DFT results

ωB97M-V/SMD//B3LYP-D4 predicts that the aqueous-phase reaction in which peroxyacetic acid oxidizes the Si–H bond of the silicon model cluster SiH2(SiH3)–H (stepwise oxidative pathway, 1 M etchant, 3 added explicit waters) (remark: this method missed its lab check; the change with temperature is unreliable) has a Gibbs free energy barrier at 80 °C (largest rise from the reactants or any preceding minimum) of 151.4 kJ/mol and a decadic logarithm of the Eyring–Polanyi rate per bond in s⁻¹ at 80 °C with etchant at 1 mol dm⁻³ of -9.5.
DFT-r2SCAN gives manganese incorporated on the molybdenum sublattice at the [1-10]-axis (112) symmetric tilt grain boundary of C11b-phase MoSi2 (with 1.22 solute atoms per square nanometre) a minimum Mn-Si distance of 2.37 Å, a QTAIM (Bader) atomic charge of the Mn solute of 0.20 e and a solute-induced expansion normal to the boundary (relative to the clean boundary) of -0.02 Å.
rev-vdW-DF2 predicts that the reaction MoCp(CO)3* → Mo(CO)3* + (Cp)* on Mo(110) (remark: this method missed its lab check; DFT didn't follow the whole path) has an Ea from the adsorbed reactant of 2.60 eV.
PBEsol ΔSCF on r2SCAN+rVV10 geometries predicts that a C atom (in C4H11O2Si; bonded to 3 H and O) of the adsorbed product of the step O-Si(nPr)(OMe)2* + H2O → O-Si(nPr)(OH)(OMe)* + MeOH (earlier: Si(nPr)(OMe)3 binds at O-H and loses OMe as MeOH) on non-crystalline SiO2 carrying 4.1 OH per nm² of surface (areal coverage of 0.69 per square nanometer) (remark: its lab check passed, but had no case like this; one small patch, and a learned potential made the glass; the surface is metastable, as it has a lower form; the product may have lower forms) has a C 1s BE (vs. E_vac of the adsorbate-free surface, one-point calibration to experiment) of 291.96 eV.
ωB97M-V//r2SCAN+rVV10 predicts that CF3 on hydroxylated monoclinic HfO2(-111) with 2.3 terminal and 2.3 bridging OH per nm² (undissociated, 0.76 molecules/nm²) (remark: not checked against measurements; a bond of the surface opens) has an E_slab+ads − E_slab − E_ads,free of -1.08 eV.
LAK + a wind-force scattering model gives the jump of one host Rh atom into a neighboring Rh vacancy in Rh2Si in Pnma (2.81 Å jump with fractional vector 0.32, -0.5, 0.14, from the 4c Rh site whose nearest neighbor is Si at 2.39 Å to an equivalent one) (remark: the same calculation in r2SCAN missed its lab check; its sign is often wrong in transition metals) an electron-wind parameter K = ρZ_wind for I ∥ jump vector, counted negative when the wind drives the atom along the electron flow of -171 μΩ cm.
RPBE on r2SCAN+rVV10 geometries gives a shorted thin-film capacitor of wurtzite-structured Zn0.67Mg0.33O(0001) with Ta-terminated TaN(111) as top and bottom electrodes (8-cation-layer film, minority cations ordered in zigzag chains, rocksalt TaN electrodes strained to the film lattice, monodomain) (remark: the same calculation in HSE06 missed its lab check; an interface reacted; carriers spilled into the film in r2SCAN+rVV10, so barriers and fields reflect a pinned band edge, not the interface) a conduction-band offset from the electrode Fermi level (P away from the interface) of -0.08 eV, a Φn (P pointing toward the interface) of -0.50 eV, a Schottky barrier for holes ΦBp (P away from the contact) of 1.91 eV and an EF − EV at the interface that the polarisation points towards of 2.34 eV.
r2SCAN+rVV10 predicts that a C atom (in C2H5; bonded to 3 H and C) of reacted GaEt3 (split into C4H10Ga (on O) and C2H5 (on Ga)) on bare a-InGaZnO4 (areal coverage of 0.86 per square nanometer) (remark: one small patch, and a learned potential made the glass; other products may be lower) has an internuclear distance of the carbon-hydrogen bond of 1.09 Å, a carbon–carbon bond length of 1.53 Å and a vertical position with respect to the top non-H surface atom prior to adsorption of 0.3 Å.
r2SCAN+rVV10 predicts that wurtzite AlN with Ca on 8.33% of the cation sites and Si on 8.33% of the cation sites ((0001) film at -3% biaxial strain, one quasi-random Al40Ca4Si4N48 cell) has a N effective coordination number of 3.7 and an average bond length of N of 1.857 Å.
DFT-r2SCAN gives an O atom (bonded to 4 In; 2.86 Å from the defect) at an O vacancy holding two H (charge 0; as two H on metals; the missing O was bonded to 2 In and 2 Ga; nearest metals Ga at 2.1 Å, In at 2.1 Å, Ga at 2.2 Å, In at 2.5 Å and Ga at 3.3 Å) in In-Ga-O in the amorphous phase (In:Ga at. ratio 3:1) (remark: not checked against measurements; a learned potential made the glass; with the core hole its sign may differ) an initial-state contribution to the O 1s binding energy shift from the average over O atoms in the defect-free film of 0.30 eV and an O 1s BE shift (initial state only, same atom, defective minus pristine) of 0.12 eV.
ωB97M-V//ωB97X-D3(BJ) predicts that gaseous ZrClBr (name: bromochlorozirconium) (remark: not checked against measurements) has an IP_ad of 7.17 eV and an EA_vert of 1.45 eV.
DFT-r2SCAN predicts that an O vacancy near the interface of Al2O3 on 4H-SiC(0001) (4.3 Å into the amorphous Al2O3 from interface 2, the C face, (000-1), of 4H-SiC against Al2O3, at a site bonded to 3 Al, Fermi level at the VBM of 4H-SiC, against O2 molecules) (remark: one site in one model; not converged with the cell's size; a lower structure may be missing; not checked against measurements) has a formation energy of the defect with charge q = +2 of 3.58 eV.